| Formula | Case | Theory | Remark | Normal stress at 23.25% elongation [GPa] | Normal stress at 24% elongation [GPa] |
|---|---|---|---|---|---|
| W substituting for Cu at the Σ5 (310)[001] symmetric tilt grain boundary in fcc Cu | one W atom per 0.20 nm² of boundary, pulled along its normal at 0 K with the lateral lattice held, 40-site bicrystal 3.6 Å across at its narrowest with boundaries 12 Å apart, strain counted from the clean bicrystal's length, tension positive | PBEsol | not fully relaxed | 14.9 | 15.8 |